{"compound": "methylated amorphous SiO2 (a model of SiOCH), with 2.8 Si-CH3 and 1.4 OH per nm²", "system": "reaction Ru(dmbd)(CO)3 → Ru(dmbd)(CO)2* + CO (Ru(dmbd)(CO)3 = tricarbonyl(2,3-dimethylbutadiene)ruthenium), 1.45 nm² cell", "method": "rev-vdW-DF2//r²SCAN+rVV10", "remark": "not checked against measurements; one patch of a glass that a learned potential made; the slab may have a lower form", "reaction energy before product desorption, relative to the separated reactants [eV]": 0.77, "reaction energy between isolated reactants and isolated products [eV]": 1.13, "ΔE_des (gaseous product) [eV]": 0.36}